amorphous-phase InGaZnO4, O atom (bonded to 1 In and 2 Zn; to 2 In and 2 Zn without the defect; 2.67 Å from the defect) at interstitial H (charge -1; as H on metal; nearest metals Zn at 1.8 Å, In at 1.8 Å, In at 2.6 Å, In at 3.2 Å and Ga at 3.3 Å) by LAK on r2SCAN geometries (remark: such values missed their lab check; a learned potential made the glass; usually not the lowest form at this charge; includes a lasting rearrangement of the glass) -> C_Q(¹⁷O) 3.95 MHz
amorphous indium-gallium oxide (1:2 In:Ga), O atom (bonded to 3 Ga; 2.78 Å from the defect) at an O vacancy holding one H (charge +1; as H on metal; the missing O was bonded to 2 In and 2 Ga; nearest metals Ga at 1.8 Å, Ga at 2.2 Å, In at 2.3 Å, In at 2.7 Å and Ga at 3.5 Å) by r²SCAN (remark: such values missed their lab check; a learned potential made the glass; includes a lasting rearrangement of the glass; the sign means little, as η is near 1) -> C_Q(¹⁷O) 5.42 MHz, ηQ 0.98
amorphous InGaZnO_x (In/Ga/Zn molar ratio 1/3/2), O atom (bonded to 2 Ga and 1 Zn; 3.81 Å from the defect) (the lower in coupling of 2 such) at an O vacancy holding one H (charge -1; as H on metal; the missing O was bonded to 3 Ga; nearest metals Ga at 1.4 Å, In at 2.1 Å, Zn at 2.4 Å, Ga at 3.3 Å and Ga at 3.4 Å) by LAK on r2SCAN geometries (remark: such values missed their lab check; a learned potential made the glass; metals trap two of the electrons, and in HSE06 such forms are almost never as stable as charge +1) -> C_Q(¹⁷O) -5.95 MHz
amorphous InGaZnO_x (In/Ga/Zn molar ratio 10/1/1), O atom (bonded to 4 In at 2.05 to 2.62 Å), no defects, quench #3 by LAK on r2SCAN geometries (remark: such values missed their lab check; a learned potential made the glass) -> C_Q(¹⁷O) 3.62 MHz
amorphous In-Ga-Zn oxide (In:Ga:Zn = 1:3:6), O atom (bonded to 1 Ga and 2 Zn; 2.66 Å from the defect) at interstitial H (charge -1; as H on metal; nearest metals Zn at 1.7 Å, Zn at 1.7 Å, Ga at 2.6 Å, Zn at 2.7 Å and Ga at 3.0 Å) by r²SCAN (remark: such values missed their lab check; a learned potential made the glass; usually not the lowest form at this charge) -> C_Q(¹⁷O) 4.88 MHz, ηQ 0.61
amorphous Ga2O3, O atom (bonded to 4 Ga; 3.37 Å from the defect) at interstitial H (charge +1; as a hydroxyl; nearest metals Ga at 2.4 Å, Ga at 2.5 Å, Ga at 3.0 Å, Ga at 3.3 Å and Ga at 3.4 Å) by HSE06 on r2SCAN geometries (remark: such values missed their lab check; a learned potential made the glass) -> C_Q(¹⁷O) 2.56 MHz
amorphous InGaZnO_x (In/Ga/Zn molar ratio 1/1/4), O atom (neighbours Zn at 1.95 Å (which has 4 O), In at 2.11 Å (5 O), In at 2.18 Å (5 O), Zn at 2.21 Å (5 O); 2.82 Å from the defect) at an O vacancy (charge +2; the missing O was bonded to 1 In and 3 Zn; nearest metals Zn at 2.4 Å, Zn at 2.4 Å, Zn at 2.4 Å, In at 2.6 Å and Zn at 3.1 Å) by HSE06 on r2SCAN geometries (remark: such values missed their lab check; a learned potential made the glass; includes a lasting rearrangement of the glass) -> C_Q(¹⁷O) -3.98 MHz, ηQ 0.34
amorphous InGaZnO_x (In/Ga/Zn molar ratio 2/2/1), O atom (bonded to 1 In, 2 Ga and 1 Zn at 1.92 to 2.48 Å), no defects, quench #7 by r2SCAN with semicore states (remark: such values missed their lab check; a learned potential made the glass) -> C_Q(¹⁷O) -2.38 MHz